- amorphous SiO2 with 4.1 OH per nm², band of the symmetric C-H stretch of CH2 bonded to C and Si (mixed with the symmetric C-H stretch of CH2 bonded to two C; one mode per cell) at the reacting site after the step O-H* + Si(nPr)Cl3 → O-Si(nPr)Cl2* + HCl, 1.5 nm² cell: GGA-PBEsol (remark: one small patch, and a learned potential made the glass; the product may have lower forms) mean bond length ⟨r⟩ of the stretching bonds 1.108 Å
- otherwise H-terminated Si(110), band of the Si-Si stretch of SiH3 bonded to Si (mixed with the Ge-Si stretch of SiH2 bonded to Ge and Si; one mode per cell) at the reacting site after the step Si2H6(g) → Si2H5* + H* (at two bonded surface atoms (bare Ge and bare Ge)), simulation cell of 1.3 nm²: GGA-PBEsol (remark: the product may have lower forms) mean bond length ⟨r⟩ of the stretching bonds 2.340 Å